Calculated properties

crystal	space group	system	functional	remark	result
Ca2MgAsSb	Cmc21	(100) surface, 8.8 Å film	HSE06	-	computed minimum direct band gap 1.201 eV
MnCo2Ga3	#123	-	PBEsol	-	average DOS within approximately ±0.4 eV of the Fermi level 0.526 states/eV per atom; degree of spin polarisation around E_F -9.40 %; highest spin magnetic moment among all atomic sites 2.372 μ_B
Ca2BiSb	#160	-	PBEsol	-	lowest zone-center optical phonon frequency (negative if imaginary) 69.14 cm^-1
MoIr8(100)	#139	d_slab = 4.1 Å	PBEsol	-	computed band gap 0.0 eV
C3N	#65	neutral C-on-N antisite (C(N)), 32-atom host supercell	HSE06+D3(BJ)	doubtful	cell spin magnetic moment 0.000 μ_B
Mg6Ag2Ga	#164	neutral Mg monovacancy (V(Mg)) (next to 3 Ag, 1 Ga and 10 Mg), 36-atom host supercell	r2SCAN	-	average DOS within approximately ±0.4 eV of the Fermi level 0.289 states/eV per atom
AlP3	-	(10-11) film, thickness ~10 Å, In replacing the outermost Al atoms	BEEF-vdW	-	E_vac − E_VBM 4.3 eV
Np2Rh2In	#127	-	PBEsol	-	lattice constant a 7.480 Å; c lattice constant 3.548 Å; crystallographic density D_x 13.30 g/cm3; average nearest-neighbor distance 2.773 Å; shortest nearest-neighbor distance 2.748 Å
La5SnTe4	I4/m	-	PBEsol	-	average DOS within approximately ±0.2 eV of the Fermi level 0.571 states/eV per atom; Voigt–Reuss–Hill shear modulus 28.43 GPa; E_Hill 73.52 GPa; second-order elastic constant C11 131.8 GPa; second-order elastic constant C12 32.51 GPa; second-order elastic constant C13 11.60 GPa
TiPtAg	#10	-	LDA	-	magnetization M 0.1 μB/atom
NaSr3Be3B3O9F4	R3m	neutral F interstitial, 46-atom cell	r2SCAN	-	cell spin magnetic moment 1 μ_B; highest spin magnetic moment among all atomic sites 0.267 μ_B
Zr6AuBi2	#157	Hf atom occupying a Zr lattice site (Hf(Zr)) (11-fold site), 1/18 substitution	r²SCAN+SOC	-	average DOS within approximately ±0.4 eV of the Fermi level 0.655 states/eV per atom
V3CoNi2Si3(11-20)	#156	d_slab = 7.4 Å	LDA	doubtful: it includes the strain energy of another functional's geometry	surface formation energy 2.0 J m-2
MnAu2Ga(110)	#225	d_slab = 6.7 Å	optPBE-vdW	-	magnetization M 1.0 μB/atom
RbNa2AuO2(100)	#58	d_slab = 11.2 Å	TASK	doubtful	computed band gap 2.4 eV
RbK3Na2As2(11-20)	#156	d_slab = 5.3 Å	HISS	-	E_vac − E_VBM 2.5 eV